Computed values

[r²SCAN+rVV10] Ru(0001)-(1×1)-H with H in all fcc hollows, Cl atom (in ClF; bonded to F, and to Ru of the surface) of reacted ClF3 (split into ClF2 (on Ru) and F (on Ru)), adsorbed at a surface density of 0.99 × 10¹⁴ per cm² (remark: other products may be lower): bond distance R(Cl–F) = 1.72 Å, Cl–Ru(surf) bond length = 2.60 Å, perpendicular height above the outermost heavy atom of the adsorbate-free substrate = 2.6 Å
[r²SCAN+rVV10] amorphous SiO2 surface with Si-CH3 species at an areal density of 4.1 nm⁻², Cl atom (in ClF, which has no bond to the surface; bonded to F) of reacted ClF3 (split into ClF (with no bond to the surface), CH3F (with CH3 from the slab, with no bond to the surface) and F (on Si)), adsorbed at a surface density of 0.69 × 10¹⁴ per cm² (remark: one small patch, and a learned potential made the glass; other products may be lower): bond distance R(Cl–F) = 1.64 Å, perpendicular height above the outermost heavy atom of the adsorbate-free substrate = 0.6 Å